Crystal & Space group & System & Functional & Remark & Result \\
\hline
diffusion of boron atoms along the Σ9 coincidence-site-lattice symmetric tilt boundary (114)[1$\bar{1}$0] in fcc rhodium & - & - & RPBE & the same calculation in r2SCAN missed its lab check & relative energy of substitutional B, referenced to the most stable B state there 1.12 eV; ΔE(B_i) relative to the most stable B state there 0.00 eV \\
a-Al$_2$O$_3$/a-InGa$_3$Zn$_2$O$_8$ stack & - & Ga atom (bonded to 4 O at 1.85 to 1.92 Å and 1 H at 1.95 Å; bonded to the added H; 1.0 Å into the amorphous InGa3Zn2O8 from the interface) at an O vacancy with added 2 H (charge +2; 0.1 Å into the amorphous Al2O3 from the interface) in a stack & PBEsol ΔSCF on HSE06 geometries & atoms' shifts narrowly missed their lab check; one small model of the interface; includes a wider rearrangement of the stack & Ga 2p binding energy shift with respect to the same atom without the defect 0.15 eV; initial-state component of the Ga 2p CLS vs. the same atom in the defect-free cell 0.27 eV; final-state term of ΔE$_B$(Ga 2p) relative to the same atom in the defect-free model -0.12 eV \\
h-BN & P63/mmc & vacancy of B next to interstitial H, at the measured lattice, charge -2, atom: N with 2 B at 1.38 Å, 1.5 Å from the defect & DFT (r2SCAN) & - & ground-state partial charge on nitrogen from Bader analysis -2.12 e; N Bader charge variation ΔQ with respect to the perfect lattice 0.10 e \\
CH$_3$CH(CH$_3$)OH(ads) → CH$_3$CH(CH$_2$)OH(ads) + H(ads) on Ir(111) at a PF$_3$ precoverage of 2.9 nm⁻² & - & supercell area of 1.03 nm² & rev-vdW-DF2 & this method missed its lab check on clean surfaces' barriers; any barrier to entering the layer is left out & E$_a$,app (from the gas-phase reactant) -0.24 eV \\
CoCl on Al/Co-terminated CoAl(110) with 3.3 preadsorbed CH$_3$CH(CH$_2$)CH$_3$ per nm² & - & supercell area of 0.91 nm² & optB88-vdW//rev-vdW-DF2 & the same calculation in rev-vdW-DF2 missed its lab check on clean surfaces; the program warned about an electronic state & adsorption energy difference from the bare surface (positive if weaker) -0.38 eV \\
monoclinic hafnium oxide & - & $\mathrm{Nb_{Hf}}$–$\mathrm{Sr_{Hf}}$ center, charge state 0, total spin 1/2, approximate point group C1 & hybrid DFT (HSE06) & this charge is never the stable one & N↑ − N↓ summed over all Hf atoms -0.03 electrons; N↑ − N↓ summed over all Nb atoms 0.00 electrons; N↑ − N↓ summed over all O atoms 1.01 electrons; N↑ − N↓ summed over all Sr atoms 0.02 electrons \\
low quartz (silica) & - & $\mathrm{C_{Si}}$–$\mathrm{H_{i}}$ center, total magnetic moment 0 μB for q = +1 and 1 μB for q = 0, metastable configuration at q = +1 & HISS & it has rearranged away from the named sites; one charge is never the lowest (negative U); one vibration describes it poorly; such barriers missed their lab check, and real ones can be far lower & classical hole-capture energy barrier from the crossing of the configuration-coordinate curves, initial charge 0 1.39 eV; Marcus activation energy for hole capture by the defect in charge state 0 0.95 eV \\
SiH$_2$I on silicon-terminated tetragonal WSi$_2$(112) with a pre-existing CH$_3$ coverage of 4.8 per nm² & - & supercell area of 1.24 nm² & rev-vdW-DF2 & the surface itself rearranges & Bader charge on the adsorbate (net) -0.44 e; work function change upon adsorption, ΔΦ 0.37 eV; harmonic ν$_{max}$ of the adsorbate 2036 cm-1 \\